[PBEsol] Na2InAlSe2S2 [C2]: ΔHf = -0.97 eV per atom
[MACE-MPA-0 (machine-learned potential)] Mn2Fe3 [C2/m]: ΔHf = 0.06 eV per atom
[SOGGA] Sr2AuSb [Fm-3m]: ΔHf = -0.85 eV per atom
[HSE06] WPdSi2 [P4/mmm] (remark: doubtful: it includes the strain energy of another functional's geometry): ΔHf = -0.14 eV per atom
[rev-vdW-DF2] MgLaCu2Zn2 [P-3m1]: ΔHf = -0.24 eV per atom
[HSE06] TaMoGe2Si2 [C2/m]: ΔHf = -0.30 eV per atom
[MS0] Cs2SrZnBr6 [Fm-3m]: ΔHf = -1.79 eV per atom
[PBEsol] CaPbMo2O8 [I-4]: ΔHf = -2.25 eV per atom